r2SCAN on r2SCAN+rVV10 geometries predicts that an unsupported 6-cation-layer Hf0.5Zr0.5O2 (100) slab cleaved from the antipolar Pbca phase (pristine surface, alternating planes of hafnium and zirconium, indexed using lattice parameters 10.0, 5.2 and 5.1 Å) (remark: not checked against measurements; it may have no barrier to the lower form; only metastable) has a surface energy γ (mean of both faces) of 1.99 J m⁻², a ΔE vs. bulk monoclinic (P21/c) of 588.6 meV per cation and a magnitude of the vacuum-level step across the film of 0.00 eV.